Calculated properties

compound  space group  system  theory  remark  result
dehydrated amorphous SiO2 with strained, exposed Si sites and 1.4 free OH/nm²  -  C atom (in C6H10; bonded to 2 H and 2 C; one of 2 alike) of reacted 3-hexyne (inserted into a surface Si-O bond), coverage 0.69 per nm²  PBEsol ΔSCF on r²SCAN+rVV10 geometries  not checked against measurements; one small patch, and a learned potential made the glass; the surface is metastable, as it has a lower form; other products may be lower  core-level C 1s binding-energy shift (relative to C bonded to 2 H and 2 C in gaseous hexyne) -0.68 eV
tungsten  Im-3m, cubic  bound vacancy–oxygen pair  r2SCAN  not checked against measurements  base-10 logarithm of the number of vacancies per host atom needed to bind half of the oxygen atoms at 100 °C -45.5; base-10 logarithm of the number of vacancies per host atom needed to bind half of the oxygen atoms at 400 °C -25.5; base-10 logarithm of the number of vacancies per host atom needed to bind half of the oxygen atoms at 800 °C -16.2
diamond cubic Si  Fd-3m  Cr migration by the interstitial mechanism, path: the lowest for long-range travel, charge +1  PBEsol  the same calculation in r2SCAN missed its lab check  lowest eigenvalue of the saddle-point elastic dipole tensor relative to the orientation-averaged ground state (positive for lattice expansion) 1.9 eV; ΔP_2 (ΔP_1 ≤ ΔP_2 ≤ ΔP_3), principal values of the saddle-point elastic dipole minus the orientation-averaged ground-state dipole, positive = expansive 5.2 eV; largest eigenvalue of ΔP_ij = P_ij(saddle) − ⟨P_ij(ground state)⟩ averaged over orientations (positive for lattice expansion) 5.2 eV
P-4m2 phase of Si3Ge with antimony substituted for 2.08% of its silicon atoms (7.5×10²⁰ dopants per cm³)  -  ordered alloy, periodic array of neutral dopants, site beside 2 Si and 2 Ge, at the undoped r2SCAN lattice, site symmetry mm2, no spin-orbit coupling  LAK on r²SCAN geometries  not checked against measurements; another form is close in energy, and other methods may prefer it  rigid-band Fermi level above the CBM of the pristine host at the same electron density 0.365 eV; Fermi-level DOS of the undoped crystal in the rigid-band approximation (RBA) at the same electron density n 4.4e+21 per eV per cm³
amorphous InGaZnO4  -  Zn atom (bonded to 5 O; to 4 O without the defect; 3.93 Å from the defect) at interstitial H (charge -1; as a hydroxyl; nearest metals Ga at 2.2 Å, Zn at 2.3 Å, Ga at 2.7 Å, Ga at 2.7 Å and In at 3.0 Å)  LAK on r²SCAN geometries  such values missed their lab check; a learned potential made the glass; metals trap two of the electrons, and in HSE06 such forms are almost never as stable as charge +1  ⁶⁷Zn quadrupolar coupling constant C_Q 28.1 MHz
gas-phase oxidative addition Ru(cymene) + H2O → RuH(cymene)(OH)  -  cymene: p-cymene  ωB97X-D3(BJ) (ωB97X-V for some structures)  -  entropy change from separated reactants to the triplet-path TS at 298 K and 1 bar -145.9 J/(mol K); zero-point correction to the triplet barrier height measured from the separated reactants -3.1 kJ/mol
diffusion of the O vacancy along the (110) twin boundary in monoclinic ZrO2  -  charge +2  r2SCAN  not checked against measurements; no finite-size charge correction; the two grains differ in potential  migration activation energy E_a,m parallel to [001] 0.79 eV; in-plane migration barrier perpendicular to [001] 0.88 eV; migration barrier along the easiest direction, referenced to bulk 0.09 eV
gaseous H2O2  -  name: hydrogen peroxide  ωB97M-V//ωB97X-D3(BJ)  -  proportion of O 2p character in the vertically ionised molecular orbital 96 %; hole-orbital RMS radius (vertical ionisation) 1.1 Å
3C-silicon carbide  F-43m, cubic  Sr replacing C (SrC), charge +4  r2SCAN  rough, as an atom is too loosely held to be harmonic  direction-independent on-site spring constant k of strontium 6.9 eV/Å²
OH-terminated amorphous TiO2 (4.1 OH nm⁻²)  -  reaction O-H* + Hf(MeCp)2Me(OMe) → O-Hf(MeCp)2(OMe)* + CH4 (Hf(MeCp)2Me(OMe) = methoxo(methyl)bis(methylcyclopentadienyl)hafnium), 1.46 nm² cell  optB88-vdW//r²SCAN+rVV10  not checked against measurements; one patch of a glass that a learned potential made  reaction energy before product desorption, relative to the separated reactants -3.36 eV; reaction energy from the separated reactants to the separated products -2.99 eV; desorption energy of the gaseous by-product 0.38 eV
the gas-phase dissociative ionization e⁻ + AsCl2(NEtMe) → AsCl2⁺ + NEtMe + 2 e⁻  -  -  r²SCAN-D4//ωB97X-D3(BJ)  not checked against measurements  thermochemical threshold at 0 K 10.98 eV
hydroxylated m-HfO2(-111) with terminal and bridging OH coverages of 2.3 and 2.3 nm⁻²  -  C atom (bonded to 3 H and C; one of 3 alike) of intact adsorbed AlEt3, coverage 0.76 per nm²  HSE06 ΔSCF on r²SCAN+rVV10 geometries  its lab check passed, but had no case like this; a bond of the surface opens  C 1s core-electron binding energy (CEBE) from the adsorbate-free substrate's vacuum level on a scale anchored to one measured line 289.31 eV
intermediate in the aqueous cleavage of the Si-Si bond of SiH2(OH)-Si(SiH3)2GeH3 (a cluster model of SiGe) by water  -  3 further explicit waters, in pure water, direct path with no adduct; at this point: with the bond broken and a new group on the center  ωB97M-V/SMD//B3LYP-D4  -  IAO charge on the central Si atom 1.36 e; IAO charge on the leaving Si -0.47 e
the reaction Ta(CH3C(CH2)CH3)Cl4* → TaCl4* + CH3C(CH2)CH3* on Al-terminated Al3Ta(110)  -  -  r²SCAN+rVV10//rev-vdW-DF2  the same calculation in rev-vdW-DF2 missed its lab check  activation energy (E_a) relative to the adsorbed reactant state 0.24 eV
gas-phase dissociation GaMe(vinyl) → Ga(vinyl) + CH3  -  -  r²SCAN-D4//ωB97X-D3(BJ)  not checked against measurements  BDE at 0 K 1.40 eV
SiH2(CH3)2(a) → SiH(CH3)2(a) + H(a) on the Cu(111) facet  -  -  RPBE//rev-vdW-DF2  -  apparent activation barrier, referenced to the gas-phase reactant 0.54 eV
gas-phase dissociative ionization e⁻ + SnCl3(dmae) → SnCl3⁺ + dmae + 2 e⁻  -  dmae: 2-dimethylaminoethoxo  ωB97M-V//ωB97X-D3(BJ)  not checked against measurements  thermochemical threshold at 0 K 12.40 eV
gaseous Zr(NMe2)4(NH2Me)  -  -  PBE0-D3(BJ)  -  minimum Zr-N distance from the central atom to a ligand 2.062 Å; maximum centre–ligand Zr–N bond distance 2.534 Å; intrinsic atomic orbital charge on the central Zr 1.39 e; atoms-in-molecules (AIM) charge of the central Zr atom 2.43 e
Cl-covered Ge(110)  -  reaction H2(g) + Cl* → H* + HCl(g) (exchange with a surface group; the two bonds swap partners) at a surface Ge atom, 1.36 nm² cell  r²SCAN+rVV10  not checked against measurements; a higher saddle may lie on the way; includes the strain of a crowded layer  E_a from the adsorbed state 1.74 eV; saddle-point energy relative to the separated reactants 1.67 eV; reverse barrier from the adsorbed products 1.69 eV
CH2OH(a) → HCHO(a) + H(a) on the Ir(111) facet  -  -  rev-vdW-DF2  -  O-H separation at the saddle point for the dissociating bond 1.43 Å; TS imaginary mode frequency with a frozen slab (absolute value) 1034 cm-1; Bader charge on the adsorbate in the transition state (net) -0.23 e; ZPE correction to the forward barrier -0.19 eV
CCHCHO adsorbed on the Ru(0001) surface  -  -  rev-vdW-DF2  this method missed its lab check  formation energy E_f with respect to gaseous CH4, H2O and H2 2.66 eV
(110) face of bare molybdenum  -  ordered monolayer of the carboxylic acid C3H6O2 (R-COOH → RCOO* + ½ H2, R = ethyl), 4.09 molecules per nm², 2 per cell  BEEF-vdW on rev-vdW-DF2 geometries  not checked against measurements; a carboxylate has bent over, and binds through its carbon too  reaction energy per molecule relative to the uncoated surface and gas-phase molecules (negative = favorable) -1.83 eV
the gas-phase reaction AuMe(NH3) → AuMe + NH3  -  -  PBE0-D3(BJ)  this method missed its lab check  DH_298 (bond dissociation enthalpy) 122.4 kJ/mol; reaction entropy ΔS_r (298 K, 1 bar) 135 J/(mol K)
substrate-free Hf0.5Zr0.5O2 film with a thickness of 6 cation layers, cut parallel to the (001) plane of the polar Pca21 crystal  -  polar axis c, Hf and Zr in alternate planes, with 1 × (F⁻ added on the positive face and H⁺ added on the negative face) per 26 Å² cell  one-shot HSE06 on r²SCAN+rVV10 orbitals and geometries  not checked against measurements; sensitive to the arrangement of H; the k-mesh can miss a band edge  electron affinity E_vac − E_C (bulk E_C, surface with positive bound polarization charge) 1.66 eV; electron affinity of the P− face measured from the bulk E_C 1.67 eV